First-principles data

tetragonal CO₄Th in No. 141
functional: r2SCAN, from the elastic constants
vL (polycrystal): 5.74 km s⁻¹
polycrystalline shear wave velocity vs: 2.64 km s⁻¹
θD from the elastic constants Cij: 363 K

orthorhombic CsPbSb in No. 44
functional: r2SCAN+rVV10, from the elastic constants
vL (polycrystal): 2.01 km s⁻¹
polycrystalline shear wave velocity vs: 1.17 km s⁻¹
θD from the elastic constants Cij: 112 K

La2CoGaO6 in R-3
functional: PBEsol, from the elastic constants
vL (polycrystal): 5.86 km s⁻¹
polycrystalline shear wave velocity vs: 2.54 km s⁻¹
θD from the elastic constants Cij: 366 K

tetragonal EuTe₂ in No. 129
functional: r2SCAN+rVV10, from the elastic constants
vL (polycrystal): 3.24 km s⁻¹
polycrystalline shear wave velocity vs: 1.75 km s⁻¹
θD from the elastic constants Cij: 181 K